Calculated properties

the reaction CH3CCH* → CH2CCH* + H* on Al/Sc-terminated Al3Sc(111) was studied in optB88-vdW//rev-vdW-DF2 (remark: not checked against measurements), where its reaction energy (each species adsorbed separately) equals 0.28 eV.

Within DFT (PBEsol), (Li, Sc)-codoped w-ZnO with Li on 4.17% and Sc on 4.17% of cation sites (0 GPa, Zn₄₄Li₂Sc₂O₄₈ quasirandom supercell, single configuration, one polar domain) (remark: the same calculation in r2SCAN+rVV10 missed its lab check) is found to have a piezoelectric constant d33 of 13.6 pm/V, a piezoelectric constant d31 of -6.6 pm/V, a piezoelectric constant d15 of -13.3 pm/V and a piezoelectric constant d33,f of a clamped film (along c) of 6.61 pm/V.

Within r2SCAN with HSE06 band edges, Mg incorporated on the Al sublattice (MgAl) in Al₇BN₈ (Cm) (atomically ordered alloy, substitution at the 4b Wyckoff site, 4 neighbouring N atoms, average site–N distance 1.90 Å) (remark: a lower state may be missing; a further charge may be stable; this method missed its lab check) is found to have a lowest stable charge of -1 e.

Within r2SCAN meta-GGA, Ti (P63/mmc) (in tension along [0001], other stresses relaxed) (remark: in r2SCAN the structure is unstable, or nearly so, even before it's strained) is found to have a transverse strain (along [2-1-10], at 45% tensile strain) of -8.0 %, a transverse strain (along [2-1-10], at 47.5% tensile strain) of -8.2 % and a transverse strain (along [2-1-10], at 50% tensile strain) of -8.2 %.

the carbon-depositing step CH₃C(C)C* → CH₃CC* + C* on the (0001) face of ruthenium was studied in optB88-vdW//rev-vdW-DF2 (remark: the same calculation in rev-vdW-DF2 missed its lab check), where its activation barrier from the adsorbed reactant equals 0.82 eV.

COOH* dissociation into CO* and OH* on Ir(111) was studied in RPBE//rev-vdW-DF2, where its activation barrier from the adsorbed reactant equals 0.43 eV.

Within B2GP-PLYP-D3(BJ)//ωB97X-D3(BJ), the gas-phase ion-pair formation e⁻ + Mo(iPrCp)H2 → Mo(iPrCp)H⁺ + H⁻ + e⁻ (remark: not checked against measurements; a ground state's spin is unsure) is found to have a thermochemical threshold energy at 0 K of 8.25 eV.

Within r2SCAN meta-GGA, an O atom (bonded to 1 In and 2 Ga; 3.39 Å from the defect) at interstitial H (charge -1; as H on metal; nearest metals In at 1.7 Å, Ga at 1.9 Å, Ga at 2.9 Å, In at 3.4 Å and In at 3.5 Å) in amorphous InGaZnO4 (remark: such values missed their lab check; a learned potential made the glass; usually not the lowest form at this charge) is found to have a quadrupole coupling C_Q of ¹⁷O of 5.58 MHz and a field-gradient asymmetry η of 0.69.